DFT results

[PBEsol] normal spinel magnesium aluminum oxide, -1.5% biaxial strain in the (001) plane, other dimensions held: static dielectric constant ε0 = 7.7; vs expt.: unstrained MgAl2O4 (spinel, Fd-3m): static permittivity 8.4 (single crystal, 100 Hz to 100 kHz)
[PBE] WN2 (space group P-6m2), -1% uniaxial strain along [1-100]: static dielectric constant ε0 = 13.9
[LDA] cubic magnesium sulphide (MgS) (space group #216): static dielectric constant ε0 = 6.6; vs expt.: MgS (rock salt, Fm-3m): static permittivity 11
[PBEsol] trigonal ordered Sc0.5Al0.5N (space group #156), on the lattice of InAlN2: static dielectric constant ε0 = 12.1
[PBE] antifluorite K2Se (space group Fm-3m): static dielectric constant ε0 = 6.4
[PBEsol] orthorhombic hafnium orthosilicate (HfSiO4) (space group #65), on the lattice of GeSiO4: static dielectric constant ε0 = 16.1; vs expt.: unstrained HfSiO4 (amorphous): static permittivity 15
[PBE] akimotoite (magnesium metasilicate) (space group #148): static dielectric constant ε0 = 10.0; vs expt.: MgSiO3 (enstatite, Pbca): static permittivity 8.23
[PBEsol] trigonal Mg3SeTe2 (space group #156): static dielectric constant ε0 = 7.9
[PBEsol] cubic caesium calcium hydride (CsCaH3) (space group #221): static dielectric constant ε0 = 9.6
[PBE] orthorhombic KLaTi2O6 (space group #38), +2% uniaxial strain along [001]: static dielectric constant ε0 = 107.1
[PBEsol] orthorhombic KAuS (space group #63), -0.8% uniaxial strain along [001]: static dielectric constant ε0 = 10.0
[PBEsol] 15R-SiC (space group R3m), -1% biaxial strain in the (0001) plane: static dielectric constant ε0 = 10.5; vs expt.: unstrained SiC (15R, R3m): static permittivity 9.7 (in the basal plane)
[PBEsol] trigonal ordered Cd0.5Mg0.5Te (space group #156), +1.6% biaxial strain in the (0001) plane, other dimensions held (remark: doubtful): static dielectric constant ε0 = 9.9
[PBEsol] orthorhombic ordered Mg0.25Cd0.5Zn0.25Se (space group #38), -3.6% uniaxial strain along [100] (remark: doubtful): static dielectric constant ε0 = 10.0
[PBEsol] monoclinic ordered Al0.5In0.5N (space group #8), +1.5% biaxial strain in the (001) plane, other dimensions held (remark: doubtful): static dielectric constant ε0 = 11.4
[r²SCAN] tetragonal InPS4 (space group #82), +0.75% biaxial strain in the (100) plane: static dielectric constant ε0 = 8.4